{"formula": "Ag1 Nb1", "sg": "Pm-3m", "xc": "DFT (PBE)", "atomic volume [A^3/atom]": 18}